{"formula": "Fe2OSe", "sg": "Cmmm", "case": "Cl substituting for O, 1 in 8", "xc": "PBEsol", "lattice constant a [Å]": 5.628, "lattice constant b [Å]": 5.538, "lattice constant c [Å]": 3.459, "mean distance from the doped site to its 4 nearest neighbours [Å]": 2.248, "change in volume per atom [%]": 2.253}
{"formula": "Co2NiSi6", "sg": "P-3m1", "xc": "r2SCAN", "lattice constant a [Å]": 3.759, "lattice constant c [Å]": 9.262}
{"formula": "ilmenite BiNaO3", "sg": "R-3", "case": "Li_Na center, sublattice concentration 1/6", "xc": "PBE", "lattice constant a [Å]": 5.654, "lattice constant c [Å]": 16.06, "mean distance from the doped site to its 6 nearest neighbours [Å]": 2.411, "change in volume per atom [%]": -2.008}
{"formula": "monoclinic InScSi2O7", "sg": "C2", "xc": "PBEsol", "lattice constant a [Å]": 6.570, "lattice constant b [Å]": 8.581, "lattice constant c [Å]": 4.717, "density [g/cm³]": 4.197, "mean distance to the nearest neighbour [Å]": 1.720, "mean distance from In to its 6 nearest neighbours [Å]": 2.180}
{"formula": "tetragonal ordered Hf0.5Ti0.5O2", "sg": "I-4m2", "xc": "PBE", "lattice constant a [Å]": 3.919, "lattice constant c [Å]": 10.16}
{"formula": "monoclinic Ni3CoO4", "sg": "P2/m", "xc": "PBEsol", "lattice constant a [Å]": 5.079, "lattice constant b [Å]": 2.876, "lattice constant c [Å]": 5.102}
{"formula": "trigonal SnHf2S6", "sg": "P-3m1", "xc": "r²SCAN+D3(BJ)", "lattice constant a [Å]": 3.632, "lattice constant c [Å]": 17.68}
{"formula": "monoclinic GeSi2N4", "sg": "Pm", "case": "In_Ge center (site 1 of 2), sublattice concentration 1/4", "xc": "PBE", "lattice constant a [Å]": 7.913, "lattice constant b [Å]": 3.012, "lattice constant c [Å]": 7.868, "mean distance from the doped site to its 4 nearest neighbours [Å]": 2.036, "change in volume per atom [%]": 3.541}
{"formula": "cubic NiSi2", "sg": "Fm-3m", "case": "Bi_Si center, 25% Bi substitution", "xc": "LDA", "lattice constant a [Å]": 5.735, "mean distance from the doped site to its 4 nearest neighbours [Å]": 2.633, "change in volume per atom [%]": 22.40}
{"formula": "tetragonal Cu3YBa2O8", "sg": "P4/mmm", "xc": "r2SCAN", "lattice constant a [Å]": 3.881, "lattice constant c [Å]": 11.42}
{"formula": "monoclinic ordered W0.5Mo0.5O3", "sg": "P21", "xc": "PBEsol", "lattice constant a [Å]": 3.902, "lattice constant b [Å]": 7.441, "lattice constant c [Å]": 7.603}
{"formula": "triclinic ordered ZnSi0.75Ge0.25N2", "sg": "P1", "xc": "r2SCAN", "lattice constant a [Å]": 5.066, "lattice constant b [Å]": 5.289, "lattice constant c [Å]": 6.303}
{"formula": "zinc-blende InP", "sg": "F-43m", "experiment": "a = 5.866 Å (zincblende)", "xc": "PBEsol", "lattice constant a [Å]": 5.878}
{"formula": "zinc-blende CuO", "case": "N_O center, 12.5% N substitution", "xc": "r2SCAN", "lattice constant a [Å]": 4.458, "mean distance from the doped site to its 4 nearest neighbours [Å]": 1.846, "change in volume per atom [%]": -0.777}
{"formula": "hexagonal TaScN2", "sg": "P63/mmc", "experiment": "a = 3.053, c = 10.569 Å (ScMN2-type (inverse MAX phase), powder X-ray diffraction)", "xc": "r2SCAN", "lattice constant a [Å]": 3.064, "lattice constant c [Å]": 10.62}
{"formula": "4H-SiC", "sg": "P63mc", "experiment": "a = 3.081, c = 10.085 Å (4H)", "xc": "PBE", "lattice constant a [Å]": 3.094, "lattice constant c [Å]": 10.13}
{"formula": "β-CsCl", "experiment": "a = 7.11 Å (β (B1, rock-salt), high-temperature phase, above 730 K), density = 3.23 g/cm³ (halite type, high-temperature phase)", "xc": "PBEsol", "lattice constant a [Å]": 6.885, "density [g/cm³]": 3.426, "mean distance to the nearest neighbour [Å]": 3.443, "shortest distance between two atoms [Å]": 3.443}
{"formula": "monoclinic SnNbS4", "sg": "P2/m", "xc": "PBE+D3(BJ)", "lattice constant a [Å]": 5.590, "lattice constant b [Å]": 3.507, "lattice constant c [Å]": 6.442}
{"formula": "monoclinic SnTiSSe3", "sg": "Pm", "xc": "r²SCAN+D3(BJ)", "lattice constant a [Å]": 6.028, "lattice constant b [Å]": 3.639, "lattice constant c [Å]": 6.454, "density [g/cm³]": 5.110, "mean distance to the nearest neighbour [Å]": 2.537, "β of the conventional cell [°]": 90.69}
{"formula": "NiRu", "case": "(100) thin film, roughly 8 Å in thickness, corresponding to a {111} face of the cubic parent", "xc": "LDA", "lattice constant a [Å]": 2.574, "lattice constant b [Å]": 4.350, "mean distance to the nearest neighbour [Å]": 2.504, "height between the outermost atoms [Å]": 6.255}
{"formula": "hexagonal GaInO3", "sg": "P63/mmc", "case": "N_O center (3-fold site), sublattice concentration 1/18", "xc": "PBE", "lattice constant a [Å]": 3.368, "lattice constant c [Å]": 12.30, "mean distance from the doped site to its 3 nearest neighbours [Å]": 1.957, "change in volume per atom [%]": 0.598}
{"formula": "monoclinic Sn2ZrS6", "sg": "C2/m", "xc": "r²SCAN+D3(BJ)", "lattice constant a [Å]": 19.13, "lattice constant b [Å]": 3.657, "lattice constant c [Å]": 5.925, "density [g/cm³]": 4.175, "mean distance to the nearest neighbour [Å]": 2.559, "β of the conventional cell [°]": 91.13}
{"formula": "AlMn2B2 MAB phase", "sg": "Cmmm", "case": "Mo_Mn center, 10% Mo substitution", "xc": "PBEsol", "lattice constant a [Å]": 2.891, "lattice constant b [Å]": 11.05, "lattice constant c [Å]": 2.848, "mean distance from the doped site to its 6 nearest neighbours [Å]": 2.220, "change in volume per atom [%]": 2.956}
{"formula": "tetragonal ordered Ge0.5Si0.5S2", "sg": "I-4", "case": "Bi_Si center, sublattice concentration 1/5", "xc": "PBE", "lattice constant a [Å]": 5.809, "lattice constant c [Å]": 9.134, "mean distance from the doped site to its 4 nearest neighbours [Å]": 2.612, "change in volume per atom [%]": 5.489}